{"formula": "Si(110) slab with H atoms on the remaining surface sites", "case": "gain peak (mostly the symmetric Sn-H stretch of SnH3 bonded to Si) in the infrared difference spectrum (after less before, reacting groups only, field normal to the surface, 20 cm-1 line width) of the step SnH4(g) → SnH3* + H* (at two bonded surface atoms (bare Si and bare Si)), supercell cross-section 1.3 nm²", "xc": "r²SCAN+rVV10", "remark": "not checked against measurements; the product may have lower forms", "gain in integrated IR intensity per cell, taken as that of one line of matching height [km/mol]": 61}
{"formula": "SiO2(101) (α-cristobalite, 4.9 single silanols/nm²)", "case": "gain peak (mostly the O-C stretch of CH3 bonded to O) in the infrared difference spectrum (after less before, reacting groups only, field normal to the surface, 20 cm-1 line width) of the step O-Hf(OMe)3* + H2O → O-Hf(OH)(OMe)2* + MeOH (earlier: Hf(OMe)4 monomer binds at O-H and loses OMe as MeOH), supercell cross-section 1.6 nm²", "xc": "r²SCAN+rVV10", "remark": "not checked against measurements; the product may have lower forms", "gain in integrated IR intensity per cell, taken as that of one line of matching height [km/mol]": 13}